Simulation summary

According to r2SCAN (VASP, on a learned potential's structure, mesh: 2, spin orbit: False), a single Ge hop via Si⁰-Si²⁺-O (Si(001)/SiO2 interface, model A, entry no. 3, r(Si-Si) = 2.40 Å, θ(Si-O-Si) = 126°, strain ε = +0.6%) has a final-state energy relative to the initial state of the hop of -0.132 eV and a hopping barrier of 0.774 eV.